PBEsol+D3(BJ) run on monoclinic BiSb2GaTe6 [Cm], 2D sheet, 1L (remark: doubtful: it includes the strain energy of another functional's geometry) finished: formation energy per atom = 0.0 eV/atom
HSE12s run on CaTiF6 [Fm-3m], (001) surface, 12.3 Å film (remark: doubtful: it includes the strain energy of another functional's geometry) finished: surface energy = 0.3 J/m2
r²SCAN run on monoclinic Sr5Ca2 [C2/c] finished: smallest interatomic separation = 4.101 Å
HSE run on RaB2SnO6 [R-3], neutral Sn vacancy, 40-atom cell (remark: doubtful: the cell's symmetry or starting geometry may have kept it from a lower structure) finished: computed energy gap between occupied and unoccupied states = 0.000 eV